We ran r2SCAN+rVV10 on NpOAt (space group P4/nmm) and found that its conduction-band effective mass parallel to the ab plane is 6.7 m₀.